Simulation summary

According to HSE06 on r²SCAN geometries, an In atom (with a share of the trapped electrons; neighbours O at 2.16, 2.35, 2.35 and 2.64 Å; nearest metal Ga at 3.28 Å; 3.98 Å from the defect) at interstitial H (charge -1; as a hydroxyl; nearest metals In at 2.4 Å, Zn at 2.5 Å, Ga at 2.6 Å, Zn at 2.9 Å and In at 3.0 Å) in amorphous InGaZnO4 (remark: such values missed their lab check, which had only other elements; a learned potential made the glass; the structure isn't a minimum in HSE06; it may ionize in a larger cell; metals trap two of the electrons, and in HSE06 such forms are almost never as stable as charge +1) has a ¹¹⁵In quadrupolar coupling constant C_Q of -201 MHz and an electric-field-gradient (EFG) asymmetry η of 0.52.